rev-vdW-DF2 run on hydroxyl-terminated monoclinic HfO₂(-111) with 2.3 terminal and 2.3 bridged OH per nm², band of the rock of CH2 bonded to C and Zn (one mode per cell) at the reacting site after the step O-H* + ZnEt2 → O-ZnEt* + C2H6, simulation cell of 1.3 nm² (remark: such values missed their lab check in r2SCAN+rVV10; the product may have lower forms) finished: ω_harm = 624 cm-1
DFT (PBEsol) run on (2×1) phase of H-covered Si(001), band of the Si-H stretch of SiH bonded to B and two Si (one mode per cell) at the reacting site after the step BH3(g) + H* → BH2* + H2(g) (at a surface Si atom), simulation cell of 2.4 nm² (remark: the product may have lower forms) finished: ω_harm = 2048 cm-1